Calculated properties

Within r2SCAN meta-GGA, a Ca-for-Zn substitution in wurtzite ZnO (neutral charge state) is found to have an on-site force constant of Ca (softest direction) of 10.8 eV/Å², an on-site force constant of Ca (intermediate direction) of 13.2 eV/Å² and an on-site force constant of Ca (stiffest direction) of 13.2 eV/Å².
A Ca-for-Al substitution in α-Al2O3 (charge state -1) was studied in r2SCAN meta-GGA, where its on-site force constant of Ca (softest direction) equals 13.8 eV/Å², its on-site force constant of Ca (intermediate direction) equals 25.4 eV/Å² and its on-site force constant of Ca (stiffest direction) equals 25.4 eV/Å².
A Ca-for-Al substitution in wurtzite AlN in P63mc (charge state -1) was studied in HSE06 hybrid DFT, where its on-site force constant of Ca (softest direction) equals 14.7 eV/Å², its on-site force constant of Ca (intermediate direction) equals 17.9 eV/Å² and its on-site force constant of Ca (stiffest direction) equals 17.9 eV/Å².
Within HSE06 hybrid DFT, Ca at a substitutional site in cubic diamond (C) (charge state -2) (remark: from a small supercell, whose images affect the defect strongly) is found to have an on-site force constant of Ca (in any direction) of 29.7 eV/Å².